Computed values

In₃GaSe₃S in P3m1 was studied in r2SCAN+D3(BJ) (remark: doubtful: it includes the strain energy of another functional's geometry), where its ΔHf equals -0.68 eV atom⁻¹.